Relaxed structures from a DFT study of the reaction WF6 → WF5* + F* (dissociative adsorption) on bare RuO2(110)

They can include metastable forms and reference structures, such as a clean host or a free molecule. Learned potentials proposed many of the starting structures, and made any amorphous part.

A slab (F6O72Ru36W, net moment 9.3 μB), relaxed in r2SCAN+rVV10 with the first 36 atoms held:
115
Lattice="11.253 0 0 -4.1649 10.4539 0 0 0 25" pbc="T T F"
O 0 0 6
O 8.683 1.742 6
O 6.114 3.484 6
O 3.544 5.227 6
O 0.975 6.969 6
O -1.594 8.711 6
O 2.367 0.725 7.229
Ru 4.341 0.871 7.229
Ru 9.967 0.871 7.229
O 6.316 1.017 7.229
O -0.202 2.467 7.229
Ru 1.772 2.613 7.229
Ru 7.398 2.613 7.229
O 3.746 2.759 7.229
O 8.481 4.21 7.229
Ru -0.797 4.356 7.229
Ru 4.829 4.356 7.229
O 1.177 4.501 7.229
O 5.911 5.952 7.229
Ru 2.26 6.098 7.229
Ru 7.886 6.098 7.229
O -1.392 6.244 7.229
O 3.342 7.694 7.229
Ru -0.31 7.84 7.229
Ru 5.316 7.84 7.229
O 7.29 7.986 7.229
O 0.773 9.436 7.229
Ru -2.879 9.582 7.229
Ru 2.747 9.582 7.229
O 4.721 9.728 7.229
O 0 0 8.457
O 8.683 1.742 8.457
O 6.114 3.484 8.457
O 3.544 5.227 8.457
O 0.975 6.969 8.457
O -1.594 8.711 8.457
O 4.337 0.869 9.103
O 1.772 2.611 9.103
O -0.797 4.35 9.102
O 7.881 6.089 9.104
O 5.309 7.832 9.103
O 2.74 9.575 9.106
Ru 3.055 1.74 10.331
Ru 0.487 3.481 10.331
Ru 9.171 5.221 10.325
Ru 6.589 6.969 10.331
Ru 4.035 8.7 10.334
Ru 1.457 10.452 10.328
O 1.97 0.145 10.377
O 6.709 1.591 10.375
Ru 8.684 1.733 10.413
O -0.595 1.884 10.378
O 4.137 3.333 10.381
Ru 6.111 3.479 10.416
O 8.088 3.623 10.39
O 1.566 5.077 10.381
Ru 3.54 5.22 10.43
O 5.515 5.369 10.392
O -1.005 6.821 10.371
Ru 0.97 6.964 10.412
O 2.946 7.11 10.393
O 7.676 8.561 10.361
Ru -1.604 8.709 10.411
O 0.373 8.854 10.389
O 5.112 10.3 10.363
Ru 7.085 10.449 10.411
O 4.339 0.873 11.577
O 1.771 2.611 11.575
O -0.795 4.352 11.575
O 7.892 6.098 11.552
O 5.327 7.856 11.589
O 2.745 9.587 11.561
O 8.693 1.703 12.332
O 6.103 3.437 12.348
O 0.932 6.946 12.34
O -1.634 8.709 12.33
O 7.076 10.434 12.334
O 3.528 5.198 12.35
Ru 4.33 0.863 13.433
Ru 1.764 2.598 13.428
Ru -0.8 4.338 13.431
Ru 7.875 6.072 13.401
Ru 2.731 9.553 13.411
O 5.924 5.918 13.481
O 3.312 7.68 13.478
Ru 5.293 7.798 13.484
O 2.366 0.733 13.625
O 6.3 0.967 13.623
O -0.193 2.466 13.623
O 3.725 2.751 13.649
O 8.493 4.202 13.592
Ru 4.857 4.337 13.605
O 1.174 4.474 13.637
Ru 2.22 6.11 13.595
O -1.428 6.209 13.618
O 7.263 7.933 13.606
O 0.762 9.446 13.591
O 4.686 9.676 13.615
Ru 9.958 0.833 13.673
Ru 7.414 2.569 13.665
Ru -0.357 7.842 13.662
Ru -2.909 9.561 13.672
O 6.152 3.427 14.727
O 0.904 6.982 14.717
O 8.7 1.708 14.791
O -1.632 8.714 14.791
O 7.072 10.426 14.797
O 3.652 5.395 14.918
F 5.196 7.583 15.464
F 2.981 7.762 16.253
F 5.634 5.431 16.376
W 3.958 6.208 16.661
F 2.186 5.666 16.896
F 4.714 7.332 17.916
F 4.036 4.972 18.038

A slab (F6O72Ru36W, net moment 10.6 μB), relaxed in r2SCAN+rVV10 with the first 36 atoms held:
115
Lattice="11.253 0 0 -4.1649 10.4539 0 0 0 25" pbc="T T F"
O 0 0 6
O 8.683 1.742 6
O 6.114 3.484 6
O 3.544 5.227 6
O 0.975 6.969 6
O -1.594 8.711 6
O 2.367 0.725 7.229
Ru 4.341 0.871 7.229
Ru 9.967 0.871 7.229
O 6.316 1.017 7.229
O -0.202 2.467 7.229
Ru 1.772 2.613 7.229
Ru 7.398 2.613 7.229
O 3.746 2.759 7.229
O 8.481 4.21 7.229
Ru -0.797 4.356 7.229
Ru 4.829 4.356 7.229
O 1.177 4.501 7.229
O 5.911 5.952 7.229
Ru 2.26 6.098 7.229
Ru 7.886 6.098 7.229
O -1.392 6.244 7.229
O 3.342 7.694 7.229
Ru -0.31 7.84 7.229
Ru 5.316 7.84 7.229
O 7.29 7.986 7.229
O 0.773 9.436 7.229
Ru -2.879 9.582 7.229
Ru 2.747 9.582 7.229
O 4.721 9.728 7.229
O 0 0 8.457
O 8.683 1.742 8.457
O 6.114 3.484 8.457
O 3.544 5.227 8.457
O 0.975 6.969 8.457
O -1.594 8.711 8.457
O 4.341 0.871 9.101
O 1.773 2.613 9.101
O -0.798 4.356 9.103
O 7.883 6.1 9.108
O 5.319 7.838 9.108
O 2.748 9.582 9.103
Ru 5.626 0 10.323
Ru 3.057 1.742 10.327
Ru 0.488 3.484 10.323
Ru 9.165 5.23 10.331
Ru 6.601 6.969 10.342
Ru 4.037 8.708 10.331
Ru 0 0.001 10.415
O 1.975 0.146 10.379
O 6.709 1.596 10.376
Ru 8.683 1.742 10.415
O -0.595 1.889 10.376
O 4.139 3.338 10.379
Ru 6.114 3.484 10.416
O 8.088 3.63 10.377
O 1.569 5.081 10.376
Ru 3.543 5.226 10.415
O 5.519 5.373 10.383
O -1 6.823 10.378
Ru 0.975 6.969 10.415
O 2.949 7.115 10.378
O 7.684 8.566 10.382
Ru -1.594 8.712 10.415
O 0.38 8.857 10.376
O 5.114 10.308 10.378
O 4.342 0.871 11.567
O 1.772 2.613 11.567
O -0.797 4.356 11.561
O 7.892 6.093 11.586
O 5.31 7.845 11.586
O 2.747 9.582 11.561
O 0 0.009 12.337
O 8.684 1.743 12.337
O 6.114 3.475 12.337
O 3.536 5.224 12.336
O 0.975 6.969 12.338
O -1.586 8.716 12.336
Ru 4.343 0.871 13.419
Ru 1.772 2.613 13.42
Ru -0.798 4.356 13.412
Ru 2.747 9.582 13.412
O 5.918 5.963 13.548
Ru 7.883 6.099 13.457
Ru 5.319 7.839 13.457
O 7.284 7.976 13.548
O 2.381 0.744 13.616
O 6.305 0.997 13.615
O -0.191 2.487 13.615
O 3.733 2.74 13.615
O 8.5 4.223 13.595
Ru 4.831 4.359 13.647
O 1.163 4.483 13.615
O -1.398 6.221 13.596
O 3.348 7.716 13.595
O 0.786 9.455 13.615
Ru -2.881 9.58 13.647
O 4.702 9.715 13.596
Ru 9.963 0.869 13.66
Ru 7.404 2.615 13.66
Ru 2.26 6.102 13.661
Ru -0.311 7.835 13.66
O 8.684 1.743 14.779
O 6.119 3.486 14.761
O 3.544 5.232 14.764
O 0.975 6.969 14.776
O -1.594 8.706 14.764
O 7.083 10.452 14.761
F 7.763 6.18 15.609
F 5.438 7.757 15.609
F 5.579 5.46 16.827
F 7.622 8.476 16.829
W 6.6 6.968 16.974
F 7.694 6.226 18.252
F 5.506 7.709 18.252

A slab (F6O72Ru36W, net moment 9.3 μB), relaxed in r2SCAN+rVV10 with the first 36 atoms held:
115
Lattice="11.253 0 0 -4.1649 10.4539 0 0 0 25" pbc="T T F"
O 0 0 6
O 8.683 1.742 6
O 6.114 3.484 6
O 3.544 5.227 6
O 0.975 6.969 6
O -1.594 8.711 6
O 2.367 0.725 7.229
Ru 4.341 0.871 7.229
Ru 9.968 0.871 7.229
O 6.316 1.017 7.229
O -0.202 2.468 7.229
Ru 1.772 2.613 7.229
Ru 7.398 2.613 7.229
O 3.746 2.759 7.229
O 8.481 4.21 7.229
Ru -0.797 4.356 7.229
Ru 4.829 4.356 7.229
O 1.177 4.501 7.229
O 5.911 5.952 7.229
Ru 2.26 6.098 7.229
Ru 7.886 6.098 7.229
O -1.392 6.244 7.229
O 3.342 7.694 7.229
Ru -0.31 7.84 7.229
Ru 5.316 7.84 7.229
O 7.29 7.986 7.229
O 0.773 9.436 7.229
Ru -2.879 9.582 7.229
Ru 2.747 9.582 7.229
O 4.721 9.728 7.229
O 0 0 8.457
O 8.683 1.742 8.457
O 6.114 3.484 8.457
O 3.544 5.227 8.457
O 0.975 6.969 8.457
O -1.594 8.711 8.457
O 4.348 0.878 9.104
O 1.777 2.623 9.103
O -0.793 4.364 9.106
O 7.886 6.103 9.103
O 5.317 7.841 9.104
O 2.752 9.584 9.103
Ru 5.632 0.001 10.325
Ru 3.052 1.753 10.331
Ru 0.499 3.485 10.334
Ru -2.083 5.231 10.329
Ru 6.602 6.971 10.331
Ru 4.034 8.713 10.331
Ru 0.003 0.004 10.411
O 1.975 0.153 10.361
O 6.716 1.599 10.391
Ru 8.692 1.745 10.413
O -0.588 1.892 10.362
O 4.142 3.343 10.392
Ru 6.118 3.489 10.416
O 8.093 3.632 10.375
O 1.573 5.085 10.393
Ru 3.549 5.232 10.43
O 5.523 5.376 10.381
O -1 6.83 10.389
Ru 0.977 6.975 10.412
O 2.951 7.12 10.382
O 7.683 8.569 10.377
Ru -1.596 8.72 10.411
O 0.38 8.862 10.372
O 5.118 10.308 10.378
O 4.344 0.866 11.553
O 1.761 2.597 11.589
O -0.803 4.356 11.561
O 7.883 6.099 11.578
O 5.318 7.842 11.576
O 2.75 9.58 11.577
O 0.013 0.018 12.334
O 8.723 1.747 12.332
O 6.154 3.511 12.348
O 3.564 5.252 12.35
O 0.979 7.017 12.341
O -1.607 8.748 12.329
Ru 4.362 0.891 13.401
Ru -0.776 4.381 13.411
Ru 7.889 6.112 13.434
Ru 5.328 7.854 13.428
Ru 2.762 9.591 13.433
Ru 1.803 2.65 13.484
O 3.782 2.76 13.481
O 1.178 4.534 13.477
O 2.407 0.77 13.606
O 6.328 1.008 13.593
O -0.167 2.519 13.615
O 8.521 4.243 13.624
Ru 4.856 4.336 13.605
O 5.911 5.975 13.649
Ru 2.233 6.129 13.595
O -1.405 6.249 13.592
O 3.367 7.706 13.638
O 7.283 7.984 13.625
O 0.791 9.482 13.62
O 4.726 9.72 13.623
Ru 9.999 0.894 13.672
Ru 7.446 2.614 13.666
Ru -0.33 7.883 13.663
Ru -2.87 9.617 13.671
O 6.181 3.47 14.726
O 0.938 7.029 14.717
O 0.02 0.025 14.795
O 8.722 1.739 14.793
O -1.612 8.745 14.792
O 3.428 5.064 14.918
F 1.964 2.821 15.464
F 0.982 4.813 16.252
F 4.126 3.202 16.371
W 2.787 4.473 16.661
F 2.638 6.319 16.904
F 2.018 3.357 17.915
F 3.968 4.851 18.037

A slab (F6O72Ru36W, net moment 9 μB), relaxed in r2SCAN+rVV10 with the first 36 atoms held:
115
Lattice="11.253 0 0 -4.1649 10.4539 0 0 0 25" pbc="T T F"
O 0 0 6
O 8.683 1.742 6
O 6.114 3.484 6
O 3.544 5.227 6
O 0.975 6.969 6
O -1.594 8.711 6
O 2.367 0.725 7.229
Ru 4.341 0.871 7.229
Ru 9.967 0.871 7.229
O 6.316 1.017 7.229
O -0.202 2.467 7.229
Ru 1.772 2.613 7.229
Ru 7.398 2.613 7.229
O 3.746 2.759 7.229
O 8.481 4.21 7.229
Ru -0.797 4.356 7.229
Ru 4.829 4.356 7.229
O 1.177 4.501 7.229
O 5.911 5.952 7.229
Ru 2.26 6.098 7.229
Ru 7.886 6.098 7.229
O -1.392 6.244 7.229
O 3.342 7.694 7.229
Ru -0.31 7.84 7.229
Ru 5.316 7.84 7.229
O 7.29 7.986 7.229
O 0.773 9.436 7.229
Ru -2.879 9.582 7.229
Ru 2.747 9.582 7.229
O 4.721 9.728 7.229
O 0 0 8.457
O 8.683 1.742 8.457
O 6.114 3.484 8.457
O 3.544 5.227 8.457
O 0.975 6.969 8.457
O -1.594 8.711 8.457
O 4.342 0.873 9.103
O 1.775 2.612 9.1
O -0.799 4.359 9.103
O 7.891 6.105 9.108
O 5.325 7.845 9.107
O 2.75 9.592 9.104
Ru 5.627 0.004 10.329
Ru 3.058 1.744 10.33
Ru 0.49 3.485 10.321
Ru 9.16 5.238 10.339
Ru 6.613 6.968 10.344
Ru 4.04 8.713 10.329
Ru 0.004 0.004 10.429
O 1.976 0.151 10.381
O 6.709 1.602 10.387
Ru 8.688 1.746 10.406
O -0.592 1.891 10.377
O 4.137 3.342 10.374
Ru 6.112 3.49 10.409
O 8.086 3.636 10.376
O 1.573 5.081 10.371
Ru 3.547 5.231 10.408
O 5.521 5.379 10.364
O -0.996 6.828 10.391
Ru 0.981 6.971 10.41
O 2.955 7.119 10.361
O 7.686 8.569 10.393
Ru -1.593 8.719 10.41
O 0.384 8.859 10.377
O 5.118 10.312 10.389
O 4.337 0.872 11.577
O 1.772 2.614 11.571
O -0.792 4.351 11.558
O 7.892 6.094 11.606
O 5.306 7.832 11.579
O 2.746 9.584 11.562
O 8.687 1.78 12.34
O 6.091 3.51 12.326
O 3.549 5.242 12.332
O 1.016 6.972 12.33
O -1.554 8.743 12.346
O 0.012 0.019 12.352
Ru 4.341 0.885 13.432
Ru 1.78 2.63 13.425
Ru -0.789 4.364 13.403
Ru 5.342 7.866 13.443
Ru 2.755 9.605 13.416
Ru 7.904 6.115 13.545
O 7.318 8.001 13.491
O 4.716 9.753 13.517
O 2.365 0.75 13.65
Ru 9.924 0.909 13.58
O 6.296 1.021 13.608
O -0.187 2.479 13.63
O 3.734 2.755 13.627
O 8.506 4.235 13.576
O 1.172 4.495 13.619
O 5.926 5.994 13.576
O -1.36 6.229 13.565
O 3.377 7.742 13.616
O 0.804 9.469 13.628
Ru -2.837 9.56 13.582
Ru 7.375 2.66 13.659
Ru 4.834 4.391 13.662
Ru 2.286 6.117 13.673
Ru -0.263 7.83 13.664
O 8.637 1.801 14.726
O -1.527 8.688 14.725
O 6.097 3.52 14.783
O 3.555 5.248 14.797
O 1.02 6.972 14.797
O 6.96 10.289 15.029
F 7.918 6.139 15.415
F 5.586 8.063 15.567
F 4.667 10.267 16.476
W 6.363 9.543 16.601
F -3.313 8.635 16.79
F 11.059 0.479 17.664
F 5.761 8.56 18.06

A slab (F6O72Ru36W, net moment 9.1 μB), relaxed in r2SCAN+rVV10 with the first 36 atoms held:
115
Lattice="11.253 0 0 -4.1649 10.4539 0 0 0 25" pbc="T T F"
O 0 0 6
O 8.683 1.742 6
O 6.114 3.484 6
O 3.544 5.227 6
O 0.975 6.969 6
O -1.594 8.711 6
O 2.367 0.725 7.229
Ru 4.341 0.871 7.229
Ru 9.968 0.871 7.229
O 6.316 1.017 7.229
O -0.202 2.468 7.229
Ru 1.772 2.613 7.229
Ru 7.398 2.613 7.229
O 3.746 2.759 7.229
O 8.481 4.21 7.229
Ru -0.797 4.356 7.229
Ru 4.829 4.356 7.229
O 1.177 4.501 7.229
O 5.911 5.952 7.229
Ru 2.26 6.098 7.229
Ru 7.886 6.098 7.229
O -1.392 6.244 7.229
O 3.342 7.694 7.229
Ru -0.31 7.84 7.229
Ru 5.316 7.84 7.229
O 7.29 7.986 7.229
O 0.773 9.436 7.229
Ru -2.879 9.582 7.229
Ru 2.747 9.582 7.229
O 4.721 9.728 7.229
O 0 0 8.457
O 8.683 1.742 8.457
O 6.114 3.484 8.457
O 3.544 5.227 8.457
O 0.975 6.969 8.457
O -1.594 8.711 8.457
O 4.335 0.875 9.105
O 1.773 2.614 9.106
O -0.791 4.351 9.105
O 7.88 6.093 9.104
O 5.312 7.834 9.104
O 2.744 9.575 9.104
Ru 3.041 1.752 10.342
Ru 0.503 3.473 10.342
Ru -2.082 5.223 10.319
Ru 6.593 6.97 10.334
Ru 4.035 8.704 10.334
Ru 1.459 10.453 10.319
O 1.97 0.148 10.374
O 6.71 1.593 10.374
Ru 8.685 1.737 10.409
O -0.591 1.885 10.374
O 4.135 3.338 10.386
Ru 6.11 3.483 10.408
O 8.088 3.625 10.383
O 1.571 5.077 10.386
Ru 3.543 5.225 10.431
O 5.517 5.371 10.39
O -1.003 6.823 10.374
Ru 0.975 6.965 10.408
O 2.949 7.112 10.39
O 7.679 8.563 10.365
Ru -1.6 8.711 10.409
O 0.375 8.855 10.383
O 5.113 10.302 10.364
Ru 7.086 10.45 10.41
O 4.34 0.872 11.559
O 1.768 2.606 11.623
O -0.796 4.354 11.559
O 7.888 6.096 11.558
O 5.325 7.853 11.592
O 2.745 9.584 11.559
O 8.699 1.715 12.328
O 6.122 3.452 12.343
O 0.941 6.965 12.343
O -1.625 8.715 12.328
O 7.077 10.438 12.333
O 3.543 5.224 12.352
Ru 4.331 0.872 13.406
Ru -0.792 4.346 13.406
Ru 7.882 6.08 13.41
Ru 2.731 9.572 13.41
O 5.925 5.929 13.53
O 3.316 7.699 13.53
Ru 5.3 7.816 13.466
O 2.38 0.729 13.601
O 6.3 0.981 13.615
O -0.203 2.48 13.6
Ru 1.772 2.613 13.563
O 3.759 2.752 13.579
O 8.505 4.208 13.604
Ru 4.873 4.319 13.574
O 1.166 4.511 13.58
Ru 2.208 6.125 13.574
O -1.42 6.216 13.615
O 7.267 7.942 13.616
O 0.762 9.458 13.604
O 4.689 9.69 13.616
Ru 9.967 0.852 13.665
Ru 7.43 2.574 13.673
Ru -0.358 7.855 13.673
Ru -2.898 9.574 13.665
O 6.168 3.428 14.732
O 0.902 6.998 14.732
O 8.697 1.707 14.802
O -1.633 8.711 14.801
O 7.075 10.434 14.784
O 3.664 5.403 15.028
F 1.813 2.675 15.439
F 5.145 7.584 15.578
F 5.803 5.302 16.595
W 4.185 6.178 16.603
F 2.78 7.365 16.587
F 3.357 4.971 17.684
F 4.826 7.119 18.078
